double perovskite CoPb$_{2}$TeO$_{6}$ (space group C2/m) / HSE06 / cell parameter a: 9.731 angstrom / b: 5.664 angstrom / cell parameter along the c axis: 5.771 angstrom
CoAsTe (space group P2$_{1}$3), (001) surface plane, t$_{film}$ = 5.9 Å / r2SCAN+rVV10 / ionization potential: 4.94 eV
Zn$_{5}$AuNi$_{6}$ (space group P2/m), neutral zinc vacancy (next to 8 Ni and 4 Zn), 24-atom cell, μ$_{i}$ = μ$_{i}$(pure element) / optB86b-vdW (remark: doubtful: it includes the strain energy of another functional's geometry) / defect formation enthalpy ΔH$_{f}$: 2.09 eV
AlAg$_{5}$ (space group P-62m), (10-10) surface plane, t$_{film}$ = 4.3 Å / PBEsol / computed band gap E$_{g}$: 0.00 eV
MoNb$_{2}$Hf (space group F-43m), scandium atom occupying a hafnium lattice site, substituted fraction x = 1/8 / r2SCAN / electronic density of states near the Fermi level (within about 0.4 eV): 1.361 states/eV per atom
Ga$_{3}$In$_{2}$P$_{2}$Sb$_{3}$ (space group Cm) / PBEsol / formation enthalpy: -0.15 eV atom⁻¹
KCuTe, (11-20) film, about 11 Å thick (on the ordered crystal's own axes) / LDA / ionization potential: 4.14 eV
SnAu$_{2}$Sb (space group R3m) / MACE-MPA-0 (machine-learned potential) / lowest q = 0 optical phonon frequency ν$_{opt}$ (minus sign if imaginary): 50.87 1/cm
Zn$_{2}$Cd$_{3}$MgTe$_{4}$S$_{2}$ (space group Cm) / HSE06 / mass density: 5.045 g/cc / nearest-neighbor distance averaged over all atoms: 2.538 angstrom / cell parameter a: 22.56 angstrom / b: 4.342 angstrom / cell parameter along the c axis: 7.170 angstrom / conventional unit-cell parameter β: 90.10 degrees
Cu$_{5}$Ni$_{7}$ (space group Pmm2) / MACE-MPA-0 (machine-learned potential) / G$_{VRH}$: 72.21 GPa / VRH Young's modulus: 189.5 GPa / ν (Hill average): 0.312 / longitudinal wave velocity of the polycrystalline aggregate: 5.449 km s⁻¹ / isotropic aggregate V$_{S}$: 2.849 km s⁻¹ / elastic Debye temperature θ$_{D}$: 422.4 K
Ta$_{3}$Li$_{2}$N$_{5}$ (space group C2/m) / r2SCAN / cell parameter a: 9.816 angstrom / b: 4.196 angstrom / cell parameter along the c axis: 9.632 angstrom / mass density: 10.49 g/cc / nearest-neighbor distance averaged over all atoms: 2.087 angstrom / conventional unit-cell parameter β: 91.05 degrees
Ga$_{2}$CuPSe$_{2}$ (space group I-4m2) / r2SCAN / G$_{VRH}$: 38.29 GPa / VRH Young's modulus: 98.28 GPa / elastic stiffness constant C$_{11}$: 136.6 GPa / elastic stiffness constant C$_{12}$: 32.13 GPa / elastic stiffness constant C$_{13}$: 58.34 GPa / elastic stiffness constant C$_{33}$: 109.2 GPa
Sc4SbTe3 (space group Cmmm) / r2SCAN / V/N: 25.6 Å³/atom
RuLiO$_{3}$ (space group R-3c), (11-20) surface plane, t$_{film}$ = 7.6 Å / r2SCAN / surface energy σ: 1.23 J m-2
Mo$_{5}$Ta$_{3}$ (space group Im-3m), neutral molybdenum vacancy (next to 8 Mo), supercell of 32 atoms / HSE12 / electronic density of states near the Fermi level (within about 0.4 eV): 0.514 states/eV per atom
Pt$_{2}$Nb (space group Immm), (110) surface plane, t$_{film}$ = 11.4 Å / HSE06 (remark: doubtful: it includes the strain energy of another functional's geometry) / surface energy σ: 2.11 J m-2